Calculated properties

Compound  Symmetry  Functional  Remark  Bulk modulus [GPa]
VCu$_{7}$  Fm-3m  HSE06 hybrid DFT  -  119
ScInCdSe$_{3}$  Cmcm  r2SCAN meta-GGA  doubtful: this method may have relaxed the cell to another structure than the given one  23